First-principles data

crystal & symmetry & system & method & remark & reduction in lattice thermal conductivity at 300 K [%] & defect-induced thermal resistivity at 300 K [m K/kW] \\
\hline
GaAs (gallium(III) arsenide) & - & Mg interstitial defect, charge state +2, free-carrier scattering neglected, defect concentration 1 × 10²⁰ cm⁻³ & HSE06 (partly with r²SCAN force constants) + T-matrix and Boltzmann transport & the same calculation in r2SCAN missed its lab check on dopants that give free carriers; the defect's scattering is probably a little low & 30 & 9.4 \\
3C-SiC & F-43m & Nb on C's site, charge +1, Nb relaxed off the site, no free-carrier scattering, 1e20 defects/cm³ & r²SCAN + T-matrix and Boltzmann transport & this method missed its lab check on dopants that give free carriers; the defect's scattering is probably a little low; may not be converged in the phonon mesh & 67 & 4.1 \\
ZnInGaO$_4$ (indium gallium zinc oxide) & R3m & Li-for-Ga substitution, orientationally averaged, ordered configuration, 1×10²⁰ cm⁻³ defects in the -2 charge state, without scattering by free carriers & PBEsol (partly with r²SCAN force constants) + T-matrix and Boltzmann transport & the same calculation in r2SCAN missed its lab check on dopants that give free carriers; the defect's scattering is probably a little low; the real, disordered material conducts heat much less well; probably a little high, from the phonon mesh & 14 & 7.1 \\
α-Al2O3 & R-3c & Nb on Al's site, charge -1, 3 unpaired electrons, no free-carrier scattering, 1e20 defects/cm³, averaged over directions & PBEsol (partly with r²SCAN force constants) + T-matrix and Boltzmann transport & the same calculation in r2SCAN missed its lab check on dopants that give free carriers; the defect's scattering is probably a little low; leaves out scattering by the defect's spin or reorientation & 29 & 11 \\
AlN (aluminum nitride) & - & P-for-Al substitution, defects of charge +2 at 1×10²⁰ cm⁻³, no scattering by free electrons or holes, mean over crystal directions & HSE06 (partly with r²SCAN force constants) + T-matrix and Boltzmann transport & the same calculation in r2SCAN missed its lab check on dopants that give free carriers; the defect's scattering is probably a little low & 24 & 0.95 \\
diamond cubic Si & Fd-3m & interstitial B, charge +1, no free-carrier scattering, 1e20 defects/cm³ & PBEsol (partly with r²SCAN force constants) + T-matrix and Boltzmann transport & the same calculation in r2SCAN missed its lab check on dopants that give free carriers; from a small supercell, whose images affect the defect strongly & 28 & 2.9 \\
diamond (carbon) & - & substitutional Te, q = -1, S = 1/2, Te relaxed off-site, no electron-phonon scattering, defect density 1e20 cm⁻³ & r²SCAN + T-matrix and Boltzmann transport & this method missed its lab check on dopants that give free carriers; leaves out scattering by the defect's spin or reorientation & 86 & 2.7 \\
InP (indium(III) phosphide) & - & H-for-P substitution, 1E20 defects/cm3 of charge +2, H relaxes away from the ideal site, phonon scattering by carriers not included & HSE06 (partly with r²SCAN force constants) + T-matrix and Boltzmann transport & the same calculation in r2SCAN missed its lab check on dopants that give free carriers; the defect's scattering is probably a little low & 77 & 47 \\